Simulation summary

crystal & case & method & remark & result \\
\hline
amorphous HfO2 surface bearing 6.7 OH groups per nm² & HfCl4 adsorbed on a full inhibitor layer of aniline (bound by aniline + OH* → C6H6N* + H2O; 4.2 per nm²), less one molecule per cell,, 1.19 nm² cell, gas at 10 Pa & transition-state theory on ωB97M-V//r2SCAN+rVV10 & not checked against measurements; it binds more strongly between the inhibitors; one patch of a glass that a learned potential made; rates may be too high at low temperature; with estimated vibrations & lg θeq for molecular adsorption at 250 °C, with no reactions considered -4.3 \\
W (110), bare & H2O adsorbed on a full inhibitor layer of butanethiol (bound by BuSH → C4H9S* + ½ H2; 6.1 per nm²), 1.48 nm² cell, gas at 10 Pa & transition-state theory on r2SCAN+rVV10 & this method missed its lab check on layers' densities and losses; includes a rearrangement of the surface & lg θeq for molecular adsorption at 250 °C, with no reactions considered -11.9 \\
bare Ru(0001) & reaction HfCp2Me2 → Hf(C5H5)Me2* + C5H5* (HfCp2Me2 = bis(cyclopentadienyl)dimethylhafnium) at a full inhibitor layer of acetic acid (bound by AcOH → C2H3O2* + ½ H2; 7.6 per nm²), 1.57 nm² cell, gas at 10 Pa & transition-state theory on rev-vdW-DF2//r2SCAN+rVV10 & not checked against measurements; a structure isn't fully relaxed; a surface atom is drawn up, over an unknown barrier; from a constrained structure, not a true saddle; the final products' energy is unknown; the inhibitors move aside, over an unknown barrier; the top may be a constrained point on the way into the layer; with estimated vibrations & log₁₀ of the net reaction rate per surface site (s⁻¹) at 150 °C, side reactions ignored -77.0; log₁₀ of the net reaction rate per surface site (s⁻¹) at 250 °C, side reactions ignored -62.9; log₁₀ of the net reaction rate per surface site (s⁻¹) at 350 °C, side reactions ignored -53.4 \\
Cu2O(100) with 5.6 bridging OH per nm² (a model of copper's native oxide), carrying the product of Ru(cymene)(chd) → C16H21Ru* + H* (by C-H scission, and then H2O leaves to the gas, taking the surface's OH with it) & reaction Ru(cymene)(C6H7)* + H2 → RuH(C6H7)(cymene·H)*, 1.43 nm² cell & r2SCAN+rVV10 & not checked against measurements; the precursor's own reaction is doubtful & ΔE_rxn (separated reactants → adsorbed products) 0.90 eV \\
pristine (100) surface of TiN & reaction 2 C8H17S* → C16H34S* + S* at a full inhibitor layer of 1-octanethiol (bound by OctSH → C8H17S* + ½ H2; 5.6 per nm²), 1.78 nm² cell & transition-state theory on optB88-vdW//r2SCAN+rVV10 & r2SCAN+rVV10 missed its lab check on layers' densities and losses; a higher saddle may lie on the way; with estimated vibrations & forward activation energy from the Arrhenius equation at 250 °C 1.74 eV; log10 of the first-order rate constant of the forward reaction in s⁻¹ at 250 °C -3.2; log₁₀ of the forward reaction rate per surface site (s⁻¹) at 250 °C, back reaction ignored -3.2 \\
Cu (111), bare & reaction Ru(tmm)(CO)3 → Ru(CO)3* + tmm* (Ru(tmm)(CO)3 = tricarbonyl(trimethylenemethane)ruthenium) at a full inhibitor layer of butyltrihydroxysilane (bound by Si(nBu)(OH)3 → SiC4H11O3* + ½ H2; 5.4 per nm²), less one molecule per cell,, 1.48 nm² cell, gas at 10 Pa & transition-state theory on optB88-vdW//r2SCAN+rVV10 & not checked against measurements; a lower path may exist; a surface atom is drawn up, over an unknown barrier; from a constrained structure, not a true saddle; its electronic state is in doubt; the inhibitors move aside, over an unknown barrier; the reference layer relaxed to a lower form; with estimated vibrations & Ea(from adsorbed state, 250 °C) in the Arrhenius rate law 3.79 eV; log k (base 10, k in s⁻¹) for the surface reaction from the adsorbed state at 250 °C -23.2; log10 of the reaction probability per surface collision at 250 °C -36.8 \\
amorphous SiO2 surface bearing 4.1 OH groups per nm² & reaction O-H* + Ru(EtCp)2 → O-Ru(EtCp)* + EtCpH (Ru(EtCp)2 = bis(ethylcyclopentadienyl)ruthenium) at a full inhibitor layer of tris(dimethylamino)(methyl)silane (bound by SiMe(NMe2)3 + H* → SiC5H15N2* + C2H7N; 1.4 per nm²), 1.45 nm² cell, gas at 10 Pa & transition-state theory on optB88-vdW//r2SCAN+rVV10 & not checked against measurements; one patch of a glass that a learned potential made; the slab has a lower form; with estimated vibrations & log₁₀ of the net reaction rate per surface site (s⁻¹) at 150 °C, side reactions ignored -19.2; log₁₀ of the net reaction rate per surface site (s⁻¹) at 250 °C, side reactions ignored -16.1 \\
amorphous Al2O3 surface bearing 7.2 OH groups per nm² & reaction O-H* + WCl5 → O-WCl4* + HCl at a full inhibitor layer of acetylacetone (enol) (bound by Hacac + OH* → C5H7O2* + H2O; 3.6 per nm²), less one molecule per cell,, 1.11 nm² cell, gas at 10 Pa & transition-state theory on rev-vdW-DF2//r2SCAN+rVV10 & not checked against measurements; a product has no bond to the surface, and might desorb; a surface atom is drawn up, over an unknown barrier; from a constrained structure, not a true saddle; one patch of a glass that a learned potential made; the slab has a lower form; the top may be a constrained point on the way into the layer; with estimated vibrations & log10(k_rev/s⁻¹) at 400 °C 4.0 \\
wurtzite-structure (B4) CoO(0001) with 5.7 bridging OH per nm², standing in for the native oxide of cobalt & reaction RuCpEt(CO)2 → Ru(C5H5)Et(CO)* + CO (RuCpEt(CO)2 = dicarbonyl(cyclopentadienyl)(ethyl)ruthenium), 1.40 nm² cell, gas at 10 Pa & transition-state theory on r2SCAN+rVV10 & this method missed its lab check on sticking probabilities; a higher saddle may lie on the way; with estimated vibrations & log10(ν / s⁻¹) of the reaction out of the adsorbed state at 250 °C 11.9; log k (base 10, k in s⁻¹) for the surface reaction from the adsorbed state at 250 °C -4.8 \\
Mo (110), bare & reaction Ru(acac)2(CO)2 → C12H13O6Ru* + H* (by C-H scission; Ru(acac)2(CO)2 = bis(acetylacetonato)dicarbonylruthenium), 1.54 nm² cell, gas at 10 Pa & transition-state theory on optB88-vdW//r2SCAN+rVV10 & r2SCAN+rVV10 missed its lab check on sticking probabilities; a lower path may exist; the adsorbed molecule has a nearly broken bond; with estimated vibrations & Ea(from adsorbed state, 250 °C) in the Arrhenius rate law 0.53 eV; log k (base 10, k in s⁻¹) for the surface reaction from the adsorbed state at 250 °C 6.8 \\